Relaxed structures from a DFT study of interstitial B at the Lomer edge dislocation in C (Fd-3m)

They can include metastable forms and reference structures, such as a clean host or a free molecule. Learned potentials proposed many of the starting structures, and made any amorphous part.

The defect in the dipole's cell (BC560, net moment 1 μB), relaxed in r2SCAN:
561
Lattice="12.608 -12.6352 -1.2587 12.6073 12.6352 1.2585 0 0 10.0687" pbc="T T T"
C 12.619 -11.266 0.009
C 13.986 -10.376 0.003
C 11.481 -10.325 0.012
C 12.909 -7.663 -0.001
C 15.446 -7.684 -0.005
C 7.975 -7.569 0
C 10.435 -7.631 0.001
C 11.685 -6.757 -0.002
C 14.189 -6.767 -0.006
C 16.753 -6.777 -0.009
C 6.722 -6.736 -0.001
C 9.222 -6.741 0
C 5.483 -4.231 0
C 7.961 -4.231 -0.001
C 10.394 -4.132 -0.003
C 12.858 -4.068 -0.007
C 15.411 -4.026 -0.016
C 18.06 -3.977 -0.031
C 6.722 -3.433 -0.001
C 4.314 -3.304 0.001
C 9.131 -3.304 -0.002
C 11.549 -3.188 -0.006
C 19.519 -3.199 0.025
C 14.048 -3.141 -0.012
C 16.636 -3.056 -0.027
C 22.083 -3.103 0.039
C 5.923 -0.847 0
C 7.52 -0.847 -0.001
C 0.998 -0.467 0.008
C 3.503 -0.543 0.002
C 9.941 -0.543 -0.004
C 12.447 -0.467 -0.008
C 14.965 -0.411 -0.015
C 23.701 -0.409 0.019
C 20.734 -4.063 0.06
C 21.208 -0.227 0.065
C 14.189 -5.858 1.25
C 16.757 -5.848 1.245
C 15.446 -4.939 1.244
C 18.047 -4.905 1.242
C 13.964 -2.247 1.246
C 16.566 -2.163 1.233
B 19.382 -1.885 1.208
C 15.12 -1.3 1.242
C 17.734 -1.149 1.214
C 15.905 1.445 1.245
C 18.244 1.671 1.248
C 16.98 2.438 1.249
C 12.478 -12.155 1.269
C 14.069 -9.48 1.26
C 11.566 -9.436 1.266
C 12.87 -8.558 1.26
C 15.414 -8.597 1.256
C 10.401 -8.5 1.262
C 6.722 -5.901 1.258
C 9.221 -5.894 1.258
C 11.684 -5.874 1.255
C 19.345 -5.86 1.26
C 5.471 -5.067 1.259
C 7.974 -5.067 1.258
C 10.432 -5.002 1.256
C 12.904 -4.965 1.252
C 6.722 -2.624 1.258
C 4.38 -2.438 1.26
C 9.064 -2.438 1.256
C 11.459 -2.295 1.253
C 22.131 -2.169 1.289
C 5.638 -1.674 1.259
C 7.806 -1.674 1.257
C 3.321 -1.431 1.262
C 10.123 -1.432 1.254
C 12.592 -1.355 1.25
C 23.554 -1.302 1.279
C 20.988 -1.115 1.302
C 5.171 1.192 1.258
C 8.273 1.191 1.257
C 2.54 1.315 1.261
C 10.904 1.314 1.255
C 13.435 1.368 1.251
C 22.765 1.457 1.279
C 20.42 1.68 1.263
C 6.721 2.076 1.257
C 3.978 2.188 1.258
C 9.466 2.186 1.257
C 12.067 2.258 1.255
C 14.574 2.306 1.251
C 21.683 2.444 1.266
C 19.33 2.623 1.255
C 5.428 4.907 1.255
C 8.02 4.903 1.258
C 10.61 4.945 1.26
C 13.144 4.971 1.258
C 15.616 5.005 1.256
C 18.076 5.066 1.257
C 6.725 5.844 1.257
C 9.309 5.846 1.265
C 11.867 5.864 1.263
C 14.368 5.878 1.259
C 16.83 5.894 1.258
C 15.66 8.503 1.261
C 10.679 8.594 1.282
C 13.203 8.565 1.267
C 14.506 9.446 1.264
C 12.017 9.487 1.273
C 12.614 -11.268 2.525
C 13.984 -10.376 2.52
C 11.476 -10.329 2.527
C 12.909 -7.663 2.516
C 15.447 -7.684 2.511
C 7.974 -7.57 2.518
C 10.435 -7.631 2.519
C 11.685 -6.757 2.516
C 14.189 -6.767 2.511
C 16.753 -6.778 2.508
C 6.722 -6.736 2.517
C 9.221 -6.742 2.517
C 5.483 -4.231 2.517
C 7.962 -4.231 2.516
C 10.395 -4.132 2.513
C 12.861 -4.068 2.508
C 15.41 -4.027 2.499
C 18.029 -3.964 2.49
C 20.662 -3.98 2.527
C 6.722 -3.433 2.517
C 4.313 -3.304 2.519
C 9.131 -3.304 2.514
C 11.552 -3.188 2.511
C 14.055 -3.143 2.503
C 16.645 -3.077 2.489
C 22.034 -3.084 2.536
C 19.355 -3.023 2.492
C 5.923 -0.847 2.517
C 7.52 -0.847 2.516
C 0.993 -0.468 2.525
C 3.501 -0.543 2.52
C 9.943 -0.543 2.513
C 12.453 -0.468 2.509
C 14.983 -0.415 2.501
C 23.683 -0.414 2.535
C 17.573 -0.29 2.487
C 5.002 0.314 2.518
C 8.441 0.314 2.515
C 2.399 0.429 2.521
C 11.045 0.429 2.512
C 13.576 0.48 2.507
C 16.087 0.559 2.502
C 22.581 0.565 2.544
C 18.525 0.848 2.509
C 20.143 0.852 2.524
C 6.722 3 2.516
C 4.044 3.093 2.516
C 9.401 3.09 2.517
C 11.984 3.152 2.515
C 14.487 3.197 2.511
C 16.915 3.305 2.511
C 21.744 3.307 2.523
C 19.329 3.432 2.516
C 5.41 3.974 2.515
C 8.036 3.971 2.518
C 10.641 4.033 2.519
C 13.183 4.075 2.515
C 15.651 4.135 2.513
C 18.088 4.231 2.515
C 20.57 4.231 2.518
C 16.831 6.741 2.517
C 9.324 6.756 2.54
C 11.874 6.769 2.527
C 14.371 6.76 2.52
C 15.622 7.633 2.519
C 10.63 7.68 2.535
C 13.155 7.667 2.524
C 14.596 10.34 2.523
C 12.1 10.387 2.531
C 13.463 11.279 2.526
C 21.112 -0.277 2.55
C 8.07 7.679 2.55
C 16.568 -2.177 3.748
C 19.336 -2.071 3.737
C 17.746 -1.174 3.739
C 12.472 -12.156 3.784
C 14.067 -9.482 3.776
C 11.562 -9.44 3.782
C 12.868 -8.56 3.776
C 15.412 -8.598 3.772
C 10.399 -8.503 3.78
C 6.722 -5.901 3.775
C 9.22 -5.894 3.775
C 11.683 -5.874 3.772
C 14.186 -5.859 3.766
C 16.749 -5.849 3.761
C 19.331 -5.844 3.773
C 5.47 -5.067 3.776
C 7.974 -5.067 3.775
C 10.431 -5.002 3.772
C 12.902 -4.965 3.767
C 15.439 -4.941 3.759
C 18.03 -4.901 3.756
C 6.721 -2.624 3.775
C 4.378 -2.437 3.777
C 9.064 -2.438 3.773
C 11.46 -2.295 3.769
C 13.966 -2.249 3.761
C 22.092 -2.18 3.794
C 5.637 -1.674 3.776
C 7.806 -1.674 3.774
C 3.318 -1.431 3.779
C 10.124 -1.432 3.771
C 12.594 -1.356 3.766
C 15.122 -1.301 3.756
C 23.534 -1.303 3.791
C 20.91 -1.178 3.79
C 5.17 1.192 3.776
C 8.273 1.191 3.774
C 2.538 1.314 3.778
C 10.904 1.314 3.772
C 13.435 1.368 3.767
C 15.906 1.446 3.76
C 22.751 1.445 3.793
C 18.241 1.677 3.768
C 20.415 1.676 3.782
C 6.721 2.076 3.775
C 3.977 2.188 3.776
C 9.466 2.187 3.775
C 12.066 2.258 3.772
C 14.573 2.307 3.766
C 16.978 2.442 3.767
C 21.678 2.44 3.784
C 19.328 2.625 3.776
C 5.428 4.907 3.773
C 8.021 4.902 3.779
C 10.611 4.942 3.784
C 13.144 4.971 3.777
C 15.616 5.005 3.773
C 18.077 5.066 3.774
C 6.725 5.844 3.777
C 9.314 5.841 3.789
C 11.868 5.863 3.782
C 14.368 5.878 3.777
C 16.83 5.894 3.775
C 15.658 8.503 3.778
C 10.656 8.602 3.791
C 13.196 8.566 3.784
C 14.502 9.446 3.781
C 12.003 9.489 3.788
C 12.612 -11.27 5.041
C 13.983 -10.377 5.036
C 11.473 -10.334 5.042
C 12.907 -7.664 5.031
C 15.443 -7.686 5.027
C 7.974 -7.57 5.035
C 10.434 -7.632 5.035
C 11.683 -6.758 5.031
C 14.185 -6.769 5.026
C 16.745 -6.781 5.022
C 6.721 -6.736 5.034
C 9.221 -6.742 5.034
C 5.481 -4.231 5.034
C 7.96 -4.231 5.033
C 10.393 -4.132 5.03
C 12.856 -4.068 5.024
C 15.397 -4.03 5.014
C 18 -3.968 5.005
C 20.638 -3.961 5.041
C 6.721 -3.433 5.033
C 4.311 -3.304 5.035
C 9.13 -3.304 5.031
C 11.549 -3.189 5.027
C 14.049 -3.144 5.019
C 16.627 -3.082 5.006
C 19.313 -2.991 4.995
C 5.922 -0.847 5.034
C 7.519 -0.847 5.033
C 0.987 -0.469 5.041
C 3.499 -0.543 5.037
C 9.942 -0.543 5.03
C 12.45 -0.468 5.025
C 14.976 -0.413 5.014
C 23.669 -0.42 5.049
C 17.569 -0.294 4.997
C 5.001 0.314 5.035
C 8.44 0.314 5.032
C 2.397 0.429 5.038
C 11.044 0.429 5.029
C 13.572 0.481 5.022
C 16.078 0.562 5.01
C 18.517 0.849 5.026
C 20.125 0.842 5.04
C 6.721 3.001 5.034
C 4.043 3.093 5.033
C 9.4 3.091 5.035
C 11.983 3.153 5.033
C 14.484 3.2 5.027
C 16.913 3.308 5.028
C 21.741 3.302 5.041
C 19.329 3.43 5.036
C 5.409 3.974 5.032
C 8.034 3.973 5.036
C 10.64 4.034 5.038
C 13.182 4.076 5.032
C 15.649 4.136 5.03
C 18.088 4.23 5.033
C 20.569 4.229 5.037
C 16.83 6.741 5.034
C 9.305 6.782 5.045
C 11.866 6.774 5.042
C 14.368 6.761 5.037
C 15.619 7.633 5.036
C 8.025 7.73 5.045
C 10.613 7.691 5.047
C 13.149 7.669 5.041
C 14.59 10.34 5.04
C 12.084 10.385 5.046
C 13.455 11.279 5.042
C 22.014 -3.083 5.051
C 21.056 -0.311 5.058
C 22.566 0.551 5.052
C 19.269 -2.066 6.23
C 17.698 -1.156 6.243
C 12.476 -12.157 6.301
C 14.067 -9.481 6.293
C 11.563 -9.439 6.296
C 12.868 -8.56 6.292
C 15.412 -8.598 6.289
C 10.399 -8.502 6.294
C 6.721 -5.901 6.292
C 9.22 -5.894 6.291
C 11.68 -5.875 6.288
C 14.18 -5.862 6.282
C 16.738 -5.855 6.274
C 19.319 -5.838 6.292
C 5.469 -5.067 6.293
C 7.973 -5.067 6.291
C 10.43 -5.002 6.289
C 12.897 -4.966 6.284
C 15.427 -4.945 6.275
C 18.004 -4.91 6.266
C 6.72 -2.624 6.292
C 4.377 -2.437 6.294
C 9.062 -2.438 6.29
C 11.455 -2.295 6.285
C 13.953 -2.248 6.276
C 16.534 -2.173 6.258
C 22.079 -2.181 6.314
C 5.636 -1.674 6.293
C 7.805 -1.674 6.291
C 3.318 -1.431 6.295
C 10.121 -1.432 6.288
C 12.587 -1.355 6.282
C 15.106 -1.298 6.27
C 23.529 -1.304 6.308
C 20.885 -1.194 6.322
C 5.169 1.192 6.293
C 8.272 1.191 6.291
C 2.537 1.314 6.295
C 10.902 1.314 6.289
C 13.431 1.37 6.283
C 22.741 1.433 6.308
C 15.892 1.456 6.27
C 18.233 1.678 6.286
C 20.41 1.659 6.304
C 6.721 2.077 6.292
C 3.977 2.188 6.292
C 9.465 2.187 6.292
C 12.065 2.258 6.288
C 14.568 2.311 6.279
C 16.973 2.445 6.283
C 21.672 2.431 6.303
C 19.327 2.618 6.296
C 5.424 4.909 6.289
C 8.016 4.91 6.295
C 10.605 4.95 6.298
C 13.141 4.972 6.293
C 15.615 5.006 6.291
C 18.076 5.066 6.291
C 6.72 5.854 6.292
C 9.298 5.859 6.301
C 11.862 5.867 6.298
C 14.366 5.879 6.294
C 16.829 5.895 6.292
C 15.655 8.504 6.295
C 10.643 8.606 6.306
C 13.19 8.567 6.3
C 14.498 9.447 6.298
C 11.994 9.49 6.304
C 12.908 -7.663 7.549
C 15.444 -7.685 7.546
C 11.684 -6.757 7.549
C 14.186 -6.767 7.545
C 16.748 -6.779 7.541
C 7.96 -4.231 7.55
C 10.39 -4.132 7.547
C 12.848 -4.069 7.541
C 15.376 -4.031 7.529
C 17.952 -3.98 7.502
C 9.128 -3.304 7.549
C 11.544 -3.189 7.544
C 14.033 -3.144 7.536
C 16.578 -3.083 7.519
C 19.149 -2.958 7.466
C 7.519 -0.847 7.55
C 9.939 -0.543 7.547
C 12.443 -0.466 7.542
C 14.955 -0.407 7.529
C 17.471 -0.241 7.49
C 8.44 0.313 7.549
C 11.042 0.429 7.546
C 13.567 0.481 7.539
C 16.057 0.576 7.513
C 18.492 0.85 7.546
C 4.042 3.093 7.55
C 11.982 3.154 7.549
C 14.484 3.2 7.544
C 16.912 3.308 7.546
C 5.409 3.975 7.549
C 13.181 4.076 7.549
C 15.648 4.137 7.548
C 18.087 4.231 7.549
C 12.616 -11.268 7.558
C 13.985 -10.376 7.553
C 11.478 -10.329 7.556
C 7.974 -7.57 7.551
C 10.434 -7.631 7.551
C 6.721 -6.736 7.55
C 9.221 -6.741 7.55
C 5.481 -4.231 7.551
C 20.622 -3.938 7.588
C 6.72 -3.433 7.55
C 4.312 -3.304 7.552
C 22.02 -3.069 7.582
C 5.922 -0.847 7.551
C 0.991 -0.469 7.558
C 3.5 -0.543 7.553
C 23.678 -0.422 7.567
C 21.051 -0.338 7.604
C 5.001 0.314 7.552
C 2.398 0.429 7.554
C 22.572 0.547 7.575
C 20.118 0.822 7.573
C 6.721 3.002 7.55
C 9.4 3.092 7.55
C 21.742 3.303 7.555
C 19.328 3.431 7.551
C 8.033 3.975 7.551
C 10.638 4.036 7.552
C 20.569 4.229 7.552
C 16.829 6.741 7.551
C 9.296 6.793 7.563
C 11.863 6.776 7.558
C 14.367 6.761 7.553
C 15.618 7.633 7.553
C 10.607 7.695 7.563
C 13.147 7.67 7.557
C 8.002 7.754 7.568
C 14.589 10.34 7.556
C 12.08 10.385 7.562
C 13.454 11.279 7.558
C 18.79 -1.89 8.498
C 17.552 -1.126 8.716
C 12.482 -12.156 8.82
C 14.069 -9.481 8.811
C 11.565 -9.437 8.815
C 12.869 -8.559 8.81
C 15.413 -8.597 8.807
C 10.401 -8.5 8.811
C 6.722 -5.901 8.809
C 9.22 -5.894 8.809
C 11.682 -5.874 8.807
C 14.185 -5.859 8.803
C 19.334 -5.85 8.804
C 16.749 -5.848 8.798
C 5.47 -5.067 8.81
C 7.973 -5.067 8.809
C 10.431 -5.002 8.807
C 12.9 -4.965 8.803
C 15.437 -4.94 8.796
C 18.033 -4.904 8.785
C 6.721 -2.625 8.809
C 4.38 -2.438 8.811
C 9.061 -2.438 8.807
C 11.45 -2.295 8.804
C 13.933 -2.245 8.796
C 16.45 -2.157 8.772
C 5.637 -1.674 8.81
C 7.804 -1.674 8.808
C 3.322 -1.432 8.813
C 10.119 -1.432 8.806
C 12.58 -1.356 8.801
C 15.076 -1.302 8.79
C 23.569 -1.309 8.832
C 5.17 1.192 8.81
C 8.272 1.191 8.808
C 2.539 1.314 8.812
C 10.903 1.314 8.806
C 13.432 1.369 8.801
C 22.756 1.447 8.824
C 15.897 1.453 8.792
C 18.236 1.678 8.803
C 20.414 1.671 8.816
C 6.721 2.077 8.809
C 3.977 2.188 8.809
C 9.465 2.187 8.808
C 12.065 2.258 8.806
C 14.571 2.308 8.8
C 16.974 2.444 8.803
C 21.679 2.438 8.814
C 19.328 2.622 8.809
C 5.425 4.909 8.806
C 8.017 4.908 8.809
C 10.607 4.948 8.811
C 13.142 4.972 8.81
C 15.615 5.005 8.808
C 18.076 5.066 8.808
C 6.721 5.851 8.806
C 9.303 5.854 8.813
C 11.864 5.866 8.813
C 14.366 5.878 8.81
C 16.829 5.895 8.809
C 15.656 8.503 8.812
C 10.644 8.606 8.825
C 13.192 8.566 8.816
C 14.5 9.447 8.814
C 12 9.491 8.821
C 22.186 -2.178 8.859
C 21.065 -1.184 8.968
C 19.784 -1.978 9.447
C 17.517 -0.272 10.032
C 16.074 0.563 10.048
C 18.514 0.838 10.049
C 5.002 0.314 10.069
C 8.44 0.313 10.067
C 2.4 0.429 10.072
C 11.043 0.429 10.064
C 13.571 0.48 10.059
C 22.601 0.578 10.097
C 20.162 0.849 10.074
C 6.722 3.001 10.067
C 4.043 3.093 10.067
C 9.4 3.091 10.067
C 11.983 3.153 10.066
C 14.486 3.198 10.063
C 16.913 3.307 10.063
C 21.744 3.306 10.072
C 19.329 3.432 10.067
C 5.41 3.974 10.066
C 8.035 3.972 10.067
C 10.64 4.035 10.068
C 13.182 4.075 10.067
C 15.65 4.136 10.065
C 18.088 4.231 10.066
C 20.57 4.231 10.069
C 16.83 6.741 10.068
C 9.312 6.775 10.071
C 11.869 6.773 10.074
C 14.369 6.761 10.07
C 15.62 7.633 10.07
C 8.034 7.713 10.079
C 10.619 7.689 10.08
C 13.152 7.669 10.074
C 14.598 10.34 10.073
C 12.11 10.386 10.082
C 13.466 11.278 10.076
